Calculated properties

Q: What does r2SCAN+rVV10 give for Rb2TeSe4 (C2/m)?
A: The elastic constant (C46) is -5.4 GPa.